Calculated properties

We ran DFT (PBEsol) on the Mg_Hf substitutional defect in the Mo(110)/m-HfO2(010)/Mo(110) heterostructure (2.8 Å from the electrode's outer plane at interface 1, at a site bonded to 1 Mo + 5 O, 9.4×10¹³ per cm²) (remark: one site in one model; includes another atom's leaving its site; not checked against measurements) and found that its defect formation energy with EF at the electrode Fermi level, relative to bulk hcp Mg and hcp Hf is 1.16 eV.